Crystal  Case  Functional  Remark  Result
Al$_{2}$O$_{3}$ with an amorphous structure  reaction Al-O + H2 → Al-H + H-O of one molecule with one Al-O bond, at one 1.83 Å bond picked for a low transition state and for a low product, with the attacked Al bonded to 5 O, and the leaving O to 3 Al at angles of 118° and 148° to the bond, with the molecule beside it, before it reacts  r²SCAN+rVV10  a learned potential made the glass; other bonds change too  partial charge of the attacked aluminum from Bader analysis 2.51 e; leaving O Bader charge -1.64 e; Bader charge q of the attacking H from the incoming molecule -0.08 e; Bader charge of the transferred hydrogen 0.06 e
amorphous AlN  reaction Al-N + HF → Al-F + H-N of one molecule with one Al-N bond, at one 2.04 Å bond picked for a low transition state, with the attacked Al bonded to 4 N, and the leaving N to 4 Al at angles of 87°, 114° and 116° to the bond, in the product  r²SCAN+rVV10  a learned potential made the glass; the molecule falls apart with no barrier  partial charge of the attacked aluminum from Bader analysis 2.42 e; leaving N Bader charge -2.00 e; net atomic charge of the molecule's F from Bader analysis -0.91 e; Bader charge of the transferred hydrogen 0.35 e
Al$_{2}$SiO$_{5}$ with an amorphous structure  reaction Al-O + H2O → Al-OH + H-O of one molecule with one Al-O bond, at one 1.87 Å bond picked as typical, with the attacked Al bonded to 5 O, and the leaving O to 4 Al at angles of 84°, 123° and 138° to the bond, in the product  r²SCAN+rVV10  a learned potential made the glass; other bonds change too  partial charge of the attacked aluminum from Bader analysis 2.51 e; leaving O Bader charge -1.49 e; net atomic charge of the molecule's O from Bader analysis -1.50 e; Bader charge of the transferred hydrogen 0.62 e